Computed values

We ran DFT-PBE on Sr$_{3}$CuFe$_{2}$O$_{6}$ (space group P4/mmm) and found that its magnetic moment per atom is 0.55 μ_B/atom. When MnFePtNi (space group Pmmm) (-1.5% uniaxial strain along [001]) is calculated with DFT-PBEsol, the magnetic moment per atom is 0.00 μ_B/atom.